DFT-PBEsol run on Mg2Pd3Sb (P-3m1, #164) finished: basal-plane ρλ = 11.54 10⁻¹⁶ Ω m², ρλ along the c-axis = 12.30 10⁻¹⁶ Ω m², VRH Poisson's ratio = 0.355, longitudinal sound speed in the polycrystalline material = 4.477 km s⁻¹, transverse acoustic velocity vT in polycrystalline form = 2.125 km s⁻¹, Debye temperature ΘD from the average sound velocity = 280.5 K
BEEF-vdW run on RhCu2 (P-3m1, #164) finished: basal-plane ρλ = 6.627 10⁻¹⁶ Ω m², ρλ along the c-axis = 8.677 10⁻¹⁶ Ω m²
DFT-PBEsol run on Ta3Nb2Zn (P4/mmm, #123) finished: basal-plane ρλ = 6.329 10⁻¹⁶ Ω m², ρλ along the c-axis = 15.55 10⁻¹⁶ Ω m², VRH Poisson's ratio = 0.358, longitudinal sound speed in the polycrystalline material = 4.513 km s⁻¹, transverse acoustic velocity vT in polycrystalline form = 2.124 km s⁻¹, Debye temperature ΘD from the average sound velocity = 277.2 K
DFT-r2SCAN run on RhPd (P3m1) finished: basal-plane ρλ = 5.214 10⁻¹⁶ Ω m², ρλ along the c-axis = 9.599 10⁻¹⁶ Ω m²